Computed values

Sr$_2$Zn$_2$O$_2$SeS in #156 by r²SCAN shifted to the HSE06 gap => refractive index at long wavelengths 2.12, electronic permittivity 4.50, refractive index at 589 nm 2.20, birefringence at long wavelengths 0.149, birefringence at 589 nm 0.184, Abbe number 18
CaLaY2Fe in P4/mmm by r²SCAN => largest spin moment within a sphere 1.51 μB